First-principles data

SiO2/4H-SiC structure with polar interfaces, Si atom (bonded to 3 O at 1.62 to 1.64 Å and 1 C at 1.87 Å; 3.2 Å from the defect's centre; 1.2 Å into the amorphous SiO2 from the interface at the C face (000-1) of 4H-SiC) at interstitial H (charge 0; spin moment 1 μB; 0.3 Å into the amorphous SiO2 from the interface at the C face (000-1) of 4H-SiC) in a stack; HSE06 ΔSCF (remark: atoms' shifts narrowly missed their lab check; one small model of the interface; the mean of any spin-split line; the frozen core made Si's shifts 12% too large in test molecules); Si 2p binding energy shift with respect to the same atom without the defect: 0.03 eV
SiO2 on the (110) surface of Si0.75Ge0.25 constrained in plane to the silicon lattice, Si atom (bonded to 4 O at 1.59 to 1.81 Å; 3.1 Å from the defect's centre; 5.0 Å into the amorphous SiO2 from the interface) at a Si dangling bond (backed by three O) (charge +1; 4.0 Å into the amorphous SiO2 from the interface) in a stack; r2SCAN ΔSCF on HSE06 geometries (remark: atoms' shifts narrowly missed their lab check; one small model of the interface; atoms move off their sites; a final state kept from drawing electrons into an empty level; the frozen core made Si's shifts 12% too large in test molecules; includes this model's interface dipole); Si 2p XPS chemical shift relative to the average binding energy inside defect-free Si0.75Ge0.25: 5.52 eV
SiO2 film on the Si(001) substrate in model 2, Si atom (bonded to 4 Si at 2.34 to 2.39 Å; 2.3 Å from the defect's centre; 1.5 Å into the Si from the interface) at an O vacancy with added H (charge +1; 1.3 Å into the Si from the interface) in a stack; HSE06 ΔSCF (remark: atoms' shifts narrowly missed their lab check; one small model of the interface; the frozen core made Si's shifts 12% too large in test molecules); Si 2p binding energy shift with respect to the same atom without the defect: -0.17 eV
amorphous SiO2 between TiN(001) electrodes with 1.7 more O per nm², Si atom (bonded to 3 O at 1.62 to 1.69 Å and 1 N at 1.74 Å; 2.3 Å into the amorphous SiO2 from the electrode's outer plane) in a stack; LAK ΔSCF on r2SCAN geometries (remark: atoms' shifts narrowly missed their lab check; one small model of the interface; the shift's zero is unsure by a few tenths of an eV; the frozen core made Si's shifts 12% too large in test molecules); Si 2p core-level shift with respect to the mean binding energy in a-SiO2 3–5.5 Å from the metal: -0.80 eV